DFT results

[r²SCAN] O at the asymmetric 31° grain boundary (-5 -3 4)/(-3 2 1) in θ-CuAl2, lowest arrangement found, 1.81 solute atoms per nm² (remark: not checked against measurements): segregation energy averaged over the solute atoms (from the most favourable site in bulk CuAl2, negative for binding) = -0.26 eV